According to r²SCAN, Cl2F4LuY [No. 139] has an atomic volume of 24.2 Å³ per atom. According to r2SCAN+D3(BJ)-ATM, CaCuF5 [No. 15] (remark: not the ground state) has a highest spin magnetic moment among all atomic sites of 1.266 μ_B.